[mBEEF] EuHg [No. 221], atoms initially in the CsCl-type arrangement: magnetic moment per atom = 3.62 μ_B/atom